DFT results

formula  symmetry  system  functional  VBM depth below vacuum [eV]
orthorhombic copper thiogallate(010)  Pca21, no. 29  -  r2SCAN  5.54
CaBi2O4  C2/m  (001) surface  r2SCAN+rVV10  5.83
orthorhombic Bi2GeO5(310)  Cmc21, no. 36  -  r2SCAN  6.40
phenakite-type Be2GeO4(21-31)  -  -  r2SCAN  7.80